Simulation summary

YVRu2 (P4/mmm); r²SCAN; free-carrier plasma energy without interband screening 4.13 eV; lowest bare plasma energy over all polarisations 3.85 eV; ħω of the lowest plasmon 11.43 eV; fraction of incident sunlight absorbed by an opaque specimen 38 %; T_vis of a 10 nm film 12 %; spectral width of the indefinite-permittivity range 0.00 eV